Computed values

With HSE06 hybrid DFT, we obtain for a neutral Ca vacancy in tetragonal calcium copper aluminum germanide (Ca₂Cu₃AlGe₄) (P4̄m2, #115) (supercell size: 30 atoms, reference: pure elements) (remark: doubtful: it includes the strain energy of another functional's geometry) a ΔEf of 3.37 eV.
With r2SCAN+D3(BJ), we obtain for the (010) surface of Cu2HgSiS3Se (Cm) (7.8 Å film) an electron affinity of 4.43 eV.
With DFT-LDA, we obtain for a (110) slab of tetragonal Hf-Nb-Zn compound Hf₂Nb₂Zn (I4/mmm, #139) (7.0 Å thick film) (remark: doubtful: it includes the strain energy of another functional's geometry) a specific surface energy of 2.13 J/m².
With SevenNet-0 (machine-learned potential), we obtain for a (100) slab of tetragonal EuHBr (P4/nmm, #129) (4.1 Å thick film) a specific surface energy of 0.22 J/m².
With HSE06 hybrid DFT, we obtain for the (001) surface of V10Mo (C2/m) (5.6 Å film) a work function Φ of 3.70 eV.
With DFT-LDA, we obtain for a Br-for-S substitution in orthorhombic MgZn₃STe₃ (Amm2, #38) (1 out of 4) (remark: doubtful: it includes the strain energy of another functional's geometry) a ΔE_sub of 0.72 eV.
With r2SCAN meta-GGA, we obtain for a neutral Hf-on-Nb antisite in Hf2NbCr2C5 (R3m) (40-atom cell) an average outward displacement of the defect's nearest neighbors of 0.030 Å and a maximum host-atom displacement of 0.034 Å.
With HSE06 hybrid DFT, we obtain for a (100) slab of orthorhombic MgCd₂S₂Se (Imm2, #44) (8.3 Å thick film) a mean NN distance of 2.476 Å, a slab thickness between the outermost nuclei of 6.622 Å and a minimum atomic pair distance r_min of 2.405 Å.
With DFT (PBEsol), we obtain for a Ga-for-Al substitution in rhombohedral hafnium aluminum nitride (Hf₅Al₂N₃) (R3̄m, #166) (1 out of 8) a density of electronic states g(E) within roughly 0.4 eV on either side of the Fermi level of 0.341 states/eV per atom.
With PET-OMat-S (machine-learned potential), we obtain for a (001) slab of orthorhombic tantalum cobalt boride (TaCo₂B₄) (Immm, #71) (18.5 Å thick film) a specific surface energy of 2.36 J/m².
With TM, we obtain for a Pt-for-Ni substitution (site 1 of 3) in monoclinic Ni-Au-Ag-In compound Ni₅AuAgIn₅ (Cm, #8) (1 out of 15) (remark: doubtful: it includes the strain energy of another functional's geometry) a ΔE_sub of -0.50 eV.
Calculations on an As-for-N substitution (next to 1 Ga, 2 Ge and 1 Zn) in tetragonal Zn₃Ga₂Ge₃N₈ (P4̄, #81) (1 out of 16) with HSE06 hybrid DFT yield a theoretical widest gap in the density of states around EF of 1.715 eV and a theoretical energy gap between occupied and unoccupied states of 1.715 eV.
Calculations on ZrTiFe2Ir2Ga2 (P-4m2) with r2SCAN meta-GGA yield a theoretical E_gap of 0.19 eV.
With vdW-DF2, we obtain for monoclinic AgSbSe₃ (C2/m, #12) a density of electronic states g(E) within roughly 0.4 eV on either side of the Fermi level of 0.442 states/eV per atom.
With DFT (PBEsol), we obtain for monoclinic Ag₄CdHgSi₂Se₂Te₆ (Cm, #8) (remark: doubtful: it relaxed to a cell whose proportions differ from the given one's by over 8%) a ΔE_mix vs. P1 Ag₂CdSiSeTe₃ and P1 Ag₂HgSiSeTe₃ of 0.213 meV/atom.
Calculations on a Rh-for-Co substitution in rhombohedral TlCoB₂O₆ (R3̄, #148) (1 out of 4) with r2SCAN meta-GGA yield a ΔE_sub of 0.88 eV.
Calculations on a S-for-Sb substitution in trigonal Ca₂Au₂PSb (P3m1, #156) (1 out of 9) with SOGGA11 (remark: doubtful: it includes the strain energy of another functional's geometry) yield a ΔE_sub of 0.33 eV.
Calculations on the (10-10) surface of Sc3Sb2S (P-3m1) (13.6 Å film) with HSEsol+SOC yield a density of electronic states g(E) within roughly 0.2 eV on either side of the Fermi level of 0.298 states/eV per atom.
With HSE06+D3, we obtain for a 2D form of monoclinic bismuth selenide (BiSe₂) (C2/m, #12) (2 monolayers) an IP of 5.30 eV.
Calculations on an In-for-Ge substitution in cubic chromium cobalt germanide (Cr₂CoGe) (F4̄3m, #216) (1 out of 8) with DFT (PBEsol) (remark: doubtful) yield a density of electronic states g(E) within roughly 0.4 eV on either side of the Fermi level of 0.978 states/eV per atom, a spin polarization P close to the Fermi level of 68.28 %, a total magnetic moment per cell of 7.387 Bohr magnetons and a largest atomic spin magnetic moment of 1.702 Bohr magnetons.
Calculations on a (100) slab of orthorhombic scandium bismuth selenide (Sc₅BiSe₄) (Immm, #71) (7.8 Å thick film) with r2SCAN meta-GGA yield a density of electronic states g(E) within roughly 0.2 eV on either side of the Fermi level of 0.558 states/eV per atom.
With r2SCAN meta-GGA, we obtain for a (110) slab of monoclinic scandium chromium fluoride (Sc₂CrF₈) (C2/m, #12) (5.1 Å thick film) a net magnetic moment μ of 0.36 μB per atom.
Calculations on a (100) slab of monoclinic Co-Ni-Al compound Co₂Ni₃Al₂ (C2/m, #12) (3.7 Å thick film) with PBEsol+SOC yield a work function Φ of 4.35 eV.
Calculations on a (112̄0) slab of rhombohedral KNCO (R3m, #160) (12.5 Å thick film) with r2SCAN+rVV10 yield a specific surface energy of 0.24 J/m².